Simulation summary

RPBE predicts that Si substituting for Ru at the Σ5 (210)[001] symmetric tilt grain boundary in CsCl-type RuAl (one solute atom per 1.19 nm²) (remark: not checked against measurements) has a min E$_{seg}$ vs. substitutional solute in bulk RuAl (E$_{seg}$ < 0: segregation favored) of -2.23 eV.

DFT (r2SCAN) predicts that Al-for-Ru substitution at the CSL interface of RuAl(110) and TiN(111) (N-terminated) (single antisite per 1.64 nm², domain-matched 13:21 in surface cells, rotated 11.3°, residual strain of 1.7% and -1.2% in the TiN) (remark: not checked against measurements; an idealized interface, with no sites tried inside the TiN) has a min E$_{seg}$ vs. substitutional solute in bulk RuAl (E$_{seg}$ < 0: segregation favored) of -1.34 eV.

DFT-PBEsol gives chlorine on Ru sites in the RuAl(110) / Si-terminated 3C-SiC(111) coincidence interface (one impurity atom per 1.64 nm², near-coincidence match of 13:20 surface cells, in-plane rotation 16.1°, misfit accommodated by straining SiC 0.8% and -1.3%) (remark: not checked against measurements; an idealized interface, with no sites tried inside the SiC) a min E$_{seg}$ vs. substitutional solute in bulk RuAl (E$_{seg}$ < 0: segregation favored) of -1.67 eV.

DFT (r2SCAN) predicts that Si substituting for Ru at the metastable form of the coincidence interface of RuAl(110) with O-terminated α-quartz SiO2(0001) (solute substitution for Ru at a distance of 2.6 Å from the interface plane, one solute per 1.26 nm², 10:6 surface-cell coincidence, 0° rotation, strain on SiO$_2$ 1.1% and -1%) (remark: not checked against measurements; an idealized interface, with no sites tried inside the SiO2; the partner has distorted; the clean interface may be only metastable; may not be fully relaxed; the host has moments that may be an artifact; the interface was relaxed in a higher electronic state) has an impurity segregation energy with respect to a substitutional lattice site in bulk RuAl (negative if bound) of -2.93 eV.